detailed balance with unit sticking on rev-vdW-DF2 gives SiH3OC(CH3)(CHC(CH3)(O)) adsorbed on Mo(110) (remark: this method missed its lab check on binding energies; a lower, chelated state may have been missed; some starts fell apart, so it may be short-lived) a log10 of the desorption rate constant in s⁻¹ (200 °C) of -27.3, a log10 of the desorption rate constant in s⁻¹ (300 °C) of -19.1 and a log10 of the desorption rate constant in s⁻¹ (400 °C) of -13.3.